DFT results

Within r2SCAN+rVV10, a cubic Fe(110)/tetragonal Ga2AsP(100) [zincblende (110)] stack (remark: this method failed a lab check: work of separation) is found to have a work of interfacial separation of 2.82 J/m².
Within r2SCAN+rVV10, a trigonal CaCd2As2(0001)/orthorhombic SrH2(001) stack is found to have a work of interfacial separation of 0.855 J/m², a shortest interatomic distance across the interface of 1.94 Å and an interface dipole potential of 1.42 eV.
a skutterudite IrAs3(100)/cubic SrTiO3(100) stack was studied in r2SCAN+rVV10, where its work of interfacial separation equals 0.784 J/m², its shortest interatomic distance across the interface equals 1.85 Å and its interface dipole potential equals 3.61 eV.
Fm-3m CsF(100) on I4/mmm Ba2SnO4(001) was studied in r2SCAN+rVV10, where its work of interfacial separation equals 0.791 J/m², its shortest interatomic distance across the interface equals 2.72 Å and its interface dipole potential equals -0.838 eV.
Within r2SCAN+rVV10, a TiO2(101) [P4_2/mnm]/tetragonal MgF2(101) stack, coincidence cell 3 is found to have a work of interfacial separation of 2.20 J/m², a shortest interatomic distance across the interface of 2.04 Å and an interface dipole potential of 0.165 eV.
Cmc21 Cs2Se3(010) on Fd-3m Ge(100), fit 2 was studied in r2SCAN+rVV10, where its work of interfacial separation equals 0.808 J/m², its shortest interatomic distance across the interface equals 2.33 Å and its interface dipole potential equals -1.75 eV.
Pnma LaAsTe(001) on F-43m ZnS(110) was studied in r2SCAN+rVV10, where its work of interfacial separation equals 0.618 J/m², its shortest interatomic distance across the interface equals 2.60 Å and its interface dipole potential equals -0.514 eV.
Within r2SCAN+rVV10, P4/mmm CoPt(001) on I4/mmm NbGa3(112), fit 2 is found to have a work of interfacial separation of 4.06 J/m², a shortest interatomic distance across the interface of 2.45 Å and a Φ(film) − Φ(substrate) of 0.137 eV.